B2GP-PLYP-D3(BJ)//ωB97X-D3(BJ) gives the gas-phase electron-impact dissociative ionization TiF3(NH2) + e⁻ → F⁺ + TiF2(NH2) + 2e⁻ (remark: not checked against measurements) a thermochemical onset at 0 K of 23.16 eV.